Simulation summary

[r2SCAN ΔSCF on r2SCAN+rVV10 geometries] hydroxylated α-cristobalite SiO2(101) (single silanols, 4.9 OH/nm²), C atom (in C7H14HfN3; bonded to H, 2 C and Hf; one of 5 alike) of the adsorbed product of the step O-Hf(C5H5)(NMe2)2* + N2H4 → O-Hf(C5H5)(NMe2)(NHNH2)* + HNMe2 (earlier: HfCp(NMe2)3 binds at O-H and loses NMe2 as HNMe2), at a coverage of 0.61/nm² (remark: not checked against measurements; the product may have lower forms): C 1s XPS chemical shift vs. C bonded to H, 2 C and Hf in the free HfCp(NMe2)3 molecule = 0.59 eV, initial-state part of the C 1s shift (relative to C bonded to H, 2 C and Hf in gaseous HfCp(NMe2)3) = 1.07 eV, final-state effect on the C 1s binding-energy shift with respect to C bonded to H, 2 C and Hf in gaseous cyclopentadienyltris(dimethylamido)hafnium = -0.48 eV
[r2SCAN with a full core hole] amorphous ternary oxide containing indium and zinc in a mole ratio of 1 to 1, O atom (neighbours Zn at 2.06 Å (which has 4 O), Zn at 2.17 Å (5 O), In at 2.22 Å (6 O), In at 2.29 Å (6 O), In at 2.29 Å (6 O)), pristine, quenched model 6, 1 eV broadening, energies calibrated against the measured ZnO peak (remark: such values missed their lab check; a learned potential made the glass): O K-edge onset energy (σ = 0.25 Mb) = 532.16 eV, O K-edge XAS intensity-weighted average energy (IWAE, 528–548 eV) = 538.06 eV, energy position of peak 1 of 3 in the O K-edge X-ray absorption near-edge structure = 534.0 eV, energy of the 2nd of 3 peaks in the O K-edge XANES = 536.0 eV, O K-edge absorption peak energy (3rd of 3 peaks) = 539.4 eV
[LAK ΔSCF on r2SCAN geometries] amorphous ternary oxide containing indium and gallium in a mole ratio of 2 to 1, Ga atom (neighbours O at 1.83, 1.90 and 1.92 Å; H at 1.59 Å; nearest metal In at 3.18 Å; 1.59 Å from the defect) at an O vacancy holding two H (charge +2; as one H on metal and a hydroxyl; the missing O was bonded to 1 In and 2 Ga; nearest metals Ga at 2.0 Å, Ga at 2.1 Å, In at 2.4 Å, In at 3.0 Å and Ga at 3.7 Å) (remark: not checked against measurements; a learned potential made the glass; without the cell's charged background, about 0.2 eV higher per unit of positive charge): ΔEB(Ga 2p) with respect to the pristine-film Ga average = 0.25 eV
[r2SCAN] rhombohedral ZnInGaO4 (R3m), Na substitutional on In, ordered approximant, zero net defect charge: minimum principal value of the onsite force-constant tensor Φii of the sodium atom = 3.1 eV/Å², intermediate principal on-site spring constant k_mid of sodium = 8.0 eV/Å², Na self-force constant along the stiffest principal axis = 8.9 eV/Å²
[ωB97M-V/SMD//B3LYP-D4] third transition state in the aqueous cleavage of the Si-O bond of Si(NH2)(OH)2-OSiH3 (a cluster model of silicon oxynitride) by H2F3⁻, 3 further explicit waters, etchant at 1 mol/L, associative path; at this point: H transfer: Si(central)–O(leaving) Wiberg index = 0.42, IAO-derived charge of the silicon center = 1.89 e, partial charge on the leaving oxygen from intrinsic atomic orbital analysis = -0.91 e
[ωB97M-V/SMD//B3LYP-D4 with no outer waters] aqueous conversion of [Ce(C5H7O2)(OH)(H2O)6]²⁺ (tricapped trigonal prismatic, singlet, ligand bound by 2 carbonyl O) to [Ce(C5H7O2)(OH)(H2O)4]²⁺ (capped trigonal prismatic, singlet, ligand bound by 2 carbonyl O), balanced by liquid water; ligand, in any protonation state: acetylacetonate (remark: not checked against measurements): standard free energy change ΔG° at 25 °C = -3.4 kJ mol⁻¹
[HSE06] Al0.25Ga0.75N/Si3N4 heterostructure formed on the polar surfaces of Al0.25Ga0.75N, Si atom (bonded to 3 N at 1.63 to 1.66 Å; 0.0 Å from the defect's centre; 4.9 Å into the amorphous Si3N4 from the interface at the N face (000-1) of Al0.25Ga0.75N) at a Si dangling bond (backed by three N) (charge +1; 4.9 Å into the amorphous Si3N4 from the interface at the N face (000-1) of Al0.25Ga0.75N) in a stack (remark: one small model of the interface): net charge on Si from ground-state IAO population analysis = 1.49 e
[RPBE-D3(0) on r2SCAN+rVV10 geometries] one Xe atom on free-standing graphene with a 16-atom hole (four rings, fused as in pyrene) whose 10 rim atoms are replaced by O (remark: r2SCAN+rVV10 missed its lab check on the few such cases measured): physisorption energy (negative if bound) = -0.150 eV